Computed values

Compound	Case	Theory	Remark	Result
SiH2(NMe2)2 adsorbed on α-cristobalite SiO2(101) with 4.9 single silanols per nm²	coverage 0.61 per nm², intact	r²SCAN+rVV10	-	E_def,surf 0.22 eV; adsorbate preparation energy 0.07 eV; interaction energy of the deformed adsorbate and surface -1.22 eV; nonlocal correlation contribution to the adsorption energy (dispersion) -0.35 eV
SiHMe3 adsorbed on Si(100)-(2×1), with one Cl on each dimer atom	coverage 0.85 per nm², intact	r²SCAN+rVV10	-	E_def,surf 0.00 eV; adsorbate preparation energy 0.00 eV; interaction energy of the deformed adsorbate and surface -0.28 eV; nonlocal correlation contribution to the adsorption energy (dispersion) -0.20 eV
InMe3 adsorbed on amorphous Al2O3 with 7.2 F per nm²	coverage 0.90 per nm², intact	r²SCAN+rVV10	one small patch, and a learned potential made the glass; the surface is metastable, as it has a lower form; at best metastable, as a reacted form is lower in r2SCAN+rVV10; a bond of the surface opens	E_def,surf 1.66 eV; adsorbate preparation energy 1.39 eV; interaction energy of the deformed adsorbate and surface -4.06 eV; nonlocal correlation contribution to the adsorption energy (dispersion) -0.31 eV
NH2 adsorbate on non-crystalline HfO2 with an areal density of 6.7 OH groups per nm²	coverage 0.84 per nm², intact	r²SCAN+rVV10	one small patch, and a learned potential made the glass; at best metastable, as a reacted form is lower in r2SCAN+rVV10	E_def,surf 0.17 eV; adsorbate preparation energy 0.02 eV; interaction energy of the deformed adsorbate and surface -1.18 eV; nonlocal correlation contribution to the adsorption energy (dispersion) -0.17 eV; zero-point energy change upon adsorption (ΔZPE) 0.13 eV; ω_max of the adsorbate (harmonic) 3521 cm-1